Calculated properties

Formula; Symmetry; Case; observed; Method; Remark; Result
(001)-oriented Ba₄Zn₂O surface; I4/mmm; -; -; DFT-r2SCAN; on (001), N next to Ba, H to Ba and Zn; "Ea(NH₃* dissociation, r2SCAN) 0.97 eV; energy barrier for dissociating gaseous NH₃ on the surface (r²SCAN) 0.40 eV; r2SCAN TS energy for NH₃ dissociation relative to the gas-phase molecule and clean surface 0.4 eV"
(100)-oriented Lu₂CdSe₄ surface; Fd-3m; -; -; r2SCAN+rVV10; may be polar; surface energy σ 0.81 J/m2
FrMgSb; Pnma; -; -; DFT-r2SCAN; -; incompressibility 12 GPa
(331)-oriented VMnCo₂ surface; Fm-3m; -; -; DFT-r2SCAN; -; surface energy σ 2.79 J/m2
sarcopside-type Ni3(PO4)2; P21/c; (102) surface; -; r2SCAN+U; -; surface energy σ 0.70 J/m2
BSe; C2/m; -; -; DFT-HSE06; -; heat of formation -0.25 eV/atom
MgInO(PO₄); Pnma; -; -; r2SCAN+rVV10; -; incompressibility 126 GPa
Ba₄NiPt₃Si₄; R3; -; -; DFT-r2SCAN; -; average energy of a set of vacancies 2.11 eV
CaP₂O₆; C2/c; -; -; G₀W₀@r2SCAN; -; one-shot GW band gap 9.47 eV
Sc₃Ti₃C₅; Cm; -; -; DFT-PBEsol; -; "shear modulus 124 GPa; Young's modulus 295 GPa"
ScCoRuSi; F-43m; -; -; DFT-r2SCAN; -; incompressibility 205 GPa
K₂ZrO₃; Pnma; -; -; DFT-r2SCAN; -; net magnetic moment μ 0.00 Bohr magnetons per atom
(111)-oriented Ba₂ZnTeO₆ surface; Fm-3m; against: water; -; HSE06, as a correction to r2SCAN+rVV10; about 1.4 eV more on a face of like energy; "ionization energy (HSE06) 5.77 eV; electron affinity (EA) from the HSE06 hybrid functional 3.06 eV"
ZnAl2O4 spinel; Fd-3m; neutral O vacancy; -; r2SCAN with the RPA's correction; -; O vacancy formation energy with RPA correction 6.48 eV
1T-SnSe₂; P-3m1; start: r²SCAN; band gap 1.0 eV; GW (G₀W₀@r2SCAN); -; calculated bandgap 1.47 eV
(111)-oriented Zr₂Ag₂Al surface; P4/mbm; -; -; DFT-r2SCAN; perhaps lowered by a distortion; surface energy σ 1.48 J/m2